First-principles data

1. palladium thallium fluoride PdTl$_{2}$F$_{6}$ [P$\bar{3}$m1], (10$\bar{1}$0)-oriented surface, d$_{slab}$ = 10.2 Å: HLE16 theoretical lowest direct band-gap energy E$_{dir}$ 1.826 eV
2. Pb3CdS2Se2 [R-3m]: HISS+SOC theoretical lowest direct band-gap energy E$_{dir}$ 0.789 eV
3. CdSnGe2O6 [C2/c]: r²SCAN theoretical lowest direct band-gap energy E$_{dir}$ 1.547 eV
4. LaYAsSb [R3m], (11$\bar{2}$0)-oriented surface, d$_{slab}$ = 4.3 Å: AM05 theoretical lowest direct band-gap energy E$_{dir}$ 0.950 eV